{"compound": "GaIn₄N₆Sc", "space_group": "Cm", "system": "O at the N position (site 5 of 6), 1 out of 18", "method": "r2SCAN", "lattice parameter along the a axis [Å]": 12.75, "lattice parameter b [Å]": 3.489, "cell parameter along the c axis [Å]": 8.241, "average nearest-neighbor distance at the 4-coordinate dopant site [Å]": 2.185, "volumetric strain based on volume per atom [%]": 0.864}
{"compound": "AsGa₃InP₃", "space_group": "R3m", "system": "Se at the As position, 1 out of 4", "method": "HSE06", "remark": "doubtful: it includes the strain energy of another functional's geometry", "substitution energy E_sub [eV]": 0.40}